Computed values

the Ru(0001) surface reaction H* + ZnF* → HF* + Zn* was studied in r2SCAN+rVV10//rev-vdW-DF2 (remark: this method puts whole depositions too far uphill), where its reaction energy E_rxn, non-interacting separate adsorbates equals 1.06 eV.